rhombohedral Ti₃NbC₄ (R3̄m) by r2SCAN+rVV10 → highest ⁹³Nb NQR transition frequency ν_NQR 2.03 MHz